DFT results

## Cu(100) (clean surface), ordered monolayer of the phosphonic acid C10H6F17O3P (R-PO(OH)2 → RPO3H* + ½ H2, R = 1H,1H,2H,2H-perfluorodecyl)
r2SCAN+rVV10 on rev-vdW-DF2 geometries results
remark: not checked against measurements; a small difference, which magnifies errors
energy change per molecule added on taking the packing density from 2.25 to 2.63 per nm² (negative if energy is released): -3.1 eV
energy change per molecule added on taking the packing density from 2.63 to 3.16 per nm² (negative if energy is released): -2.2 eV

## a-SiO2 with CH3 bonded to surface Si at 4.1 groups/nm², reacted EtCOOH (turned into C4H9O2 (with CH3 from the slab, on Si)), coverage 0.69 × 10¹⁴ cm⁻²
r2SCAN on r2SCAN+rVV10 geometries results
remark: one small patch, and a learned potential made the glass; other products may be lower
vacuum level with the adsorbate relative to that of the adsorbate-free surface: 0.10 eV